amorphous SiO2 with 4.1 OH per nm², etch step (*O)2Si(OH)2 + HF(g) + NH3(g) → (*O)SiF(OH)2 + *OH + NH3(g) (HF breaking the Si-O back bond, with NH3 as the proton's relay), at a site where one Si atom starts bonded to O at 1.60, O at 1.63, O at 1.64, O at 1.64 Å, 1.45 nm² cell
functional: rev-vdW-DF2//r2SCAN+rVV10
remark: not checked against measurements; a better way to the gas may need less; one patch of a glass that a learned potential made; one site of one small amorphous model; the surface is metastable, as it has a lower form
desorption energy of the gaseous product: 0.70 eV

hydroxylated α-Al2O3(0001), with 15.3 bridging OH per nm², reaction O-H* + Mn(EtCp)2 → O-Mn(EtCp)* + EtCpH (first ligand exchange), 1.37 nm² cell
functional: rev-vdW-DF2//r2SCAN+rVV10
remark: not checked against measurements
desorption energy of the gaseous product: 0.76 eV